Calculated properties

At the RPBE level, S bound to a monovacancy in hexagonal Co (space group #194) (1 bar S2 atmosphere, ferromagnetic host with equilibrium vacancy content, ignoring any compound formation) (remark: not checked against measurements) shows a log10 of the solubility in S atoms per host atom (100 °C) of -8.1, a log10 of the solubility in S atoms per host atom (400 °C) of -5.9 and a log10 of the solubility in S atoms per host atom (800 °C) of -4.8.